| Formula | System | Functional | Remark | ¹⁷O QCC (C_Q) [MHz] |
|---|---|---|---|---|
| amorphous InGaZnO4 | O atom (bonded to 1 In, 1 Ga and 2 Zn at 1.90 to 2.23 Å), defect-free, quenched sample 3 | r2SCAN with semicore states | such values missed their lab check; a learned potential made the glass; the sign means little, as η is near 1 | 1.92 |